First-principles data

Within DFT (r2SCAN), Hf2TiCu2Zn5 [P4/mbm] is found to have a magnitude of the Ti spin magnetic moment with spin-orbit coupling of 0.78 μB and a total spin magnetization with SOC of 1.11 μB per formula unit.

Ba$_2$UNpO$_6$ [P-1] was studied in r2SCAN+U, where its magnitude of the U spin magnetic moment with spin-orbit coupling equals 1.56 μB, its magnitude of the Np spin magnetic moment with spin-orbit coupling equals 2.47 μB and its total spin magnetization with SOC equals 4.77 μB per formula unit.

CaCuTeO5 [C2/c] was studied in DFT (r2SCAN), where its magnitude of the Cu spin magnetic moment with spin-orbit coupling equals 0.66 μB.

Ba$_2$PaOsO$_8$ [P-1] was studied in DFT (r2SCAN), where its magnitude of the Os spin magnetic moment with spin-orbit coupling equals 0.32 μB.

LiPu$_4$F$_{10}$ [P-1] was studied in DFT (r2SCAN), where its magnitude of the Pu spin magnetic moment with spin-orbit coupling equals 4.72 μB and its total spin magnetization with SOC equals 22.45 μB per formula unit.

Within r2SCAN+rVV10, Li2AcPuSe4 [P2/m] is found to have a magnitude of the Pu spin magnetic moment with spin-orbit coupling of 4.65 μB.

Y5GaBi2 [Pnma] was studied in r2SCAN+rVV10, where its magnitude of the Y spin magnetic moment with spin-orbit coupling equals 0.15 μB and its total spin magnetization with SOC equals 1.93 μB per formula unit.

Eu$_2$Sc$_2$Sn$_2$O [I4/mmm] was studied in DFT (r2SCAN), where its magnitude of the Eu spin magnetic moment with spin-orbit coupling equals 6.71 μB and its total spin magnetization with SOC equals 13.87 μB per formula unit.